{"formula": "Ga2O3 in the amorphous phase", "case": "Ga atom (bonded to 5 O; 2.94 Å from the defect) at interstitial H (charge -1; as a hydroxyl; nearest metals Ga at 2.4 Å, Ga at 2.6 Å, Ga at 2.8 Å, Ga at 2.8 Å and Ga at 2.9 Å)", "xc": "DFT-r2SCAN", "remark": "not checked against measurements; a learned potential made the glass; metals trap two of the electrons; without the cell's charged background, about 0.2 eV higher per unit of positive charge; with the core hole its sign may differ", "Ga 1s XPS binding energy shift (initial-state approximation) referenced to the mean of all Ga sites in the defect-free film [eV]": 0.08, "Ga 1s binding energy shift in the initial-state approximation, relative to the same atom without the defect [eV]": -0.23}
{"formula": "amorphous indium-gallium oxide (1:5 In:Ga)", "case": "Ga atom (bonded to 4 O; 2.88 Å from the defect) at interstitial H (charge -1; as H on metal; nearest metals Ga at 1.5 Å, Ga at 2.7 Å, Ga at 2.9 Å, In at 3.2 Å and Ga at 3.3 Å)", "xc": "DFT-r2SCAN", "remark": "not checked against measurements; a learned potential made the glass; usually not the lowest form at this charge; includes a lasting rearrangement of the glass; without the cell's charged background, about 0.2 eV higher per unit of positive charge; with the core hole its sign may differ", "Ga 1s XPS binding energy shift (initial-state approximation) referenced to the mean of all Ga sites in the defect-free film [eV]": 0.02, "Ga 1s binding energy shift in the initial-state approximation, relative to the same atom without the defect [eV]": -0.01}
{"formula": "amorphous indium-gallium oxide (1:2 In:Ga)", "case": "Ga atom (bonded to 5 O; 3.21 Å from the defect) at interstitial H (charge -1; as H on metal; nearest metals In at 1.9 Å, In at 2.0 Å, Ga at 3.2 Å, Ga at 3.2 Å and In at 3.5 Å)", "xc": "DFT-r2SCAN", "remark": "not checked against measurements; a learned potential made the glass; usually not the lowest form at this charge; includes a lasting rearrangement of the glass; without the cell's charged background, about 0.2 eV higher per unit of positive charge; with the core hole its sign may differ", "Ga 1s XPS binding energy shift (initial-state approximation) referenced to the mean of all Ga sites in the defect-free film [eV]": -0.06, "Ga 1s binding energy shift in the initial-state approximation, relative to the same atom without the defect [eV]": 0.06}
{"formula": "amorphous In-Ga oxide (In:Ga = 1:1)", "case": "Ga atom (bonded to 4 O; to 5 O without the defect; 2.96 Å from the defect) at an O vacancy holding two H (charge +2; as one H on metal and a hydroxyl; the missing O was bonded to 2 In and 2 Ga; nearest metals Ga at 2.0 Å, In at 2.3 Å, Ga at 2.3 Å, In at 3.0 Å and In at 3.3 Å)", "xc": "DFT-r2SCAN", "remark": "not checked against measurements; a learned potential made the glass; without the cell's charged background, about 0.2 eV higher per unit of positive charge; with the core hole its sign may differ", "Ga 1s XPS binding energy shift (initial-state approximation) referenced to the mean of all Ga sites in the defect-free film [eV]": -0.12, "Ga 1s binding energy shift in the initial-state approximation, relative to the same atom without the defect [eV]": 0.18}